First-principles data

r2SCAN+rVV10 run on 2D NbOClI (NbOI₂ prototype), Cl top / I bottom, polar input structure, geometry optimized finished: M–O chain-axis lattice parameter = 3.877 Å, unit-cell length along the halogen-bridged direction = 7.149 Å, metal pairing distortion, long minus short metal–metal distance across the halide bridges = 1.086 Å
DFT (PBEsol) run on an NbOI2-type monolayer of TaOBr2, relaxed from a polar start (remark: not checked against measurements; it has no polar well) finished: M–O chain-axis lattice parameter = 3.844 Å, unit-cell length along the halogen-bridged direction = 6.914 Å, thickness measured from the bottom atomic plane to the top atomic plane = 4.20 Å, metal pairing distortion, long minus short metal–metal distance across the halide bridges = 0.988 Å